1. Cs2SnGeF2Br4 [Pm]: HSE06 hybrid DFT average Sn nearest-neighbor distance 2.048 Å, average Ge nearest-neighbor distance 1.823 Å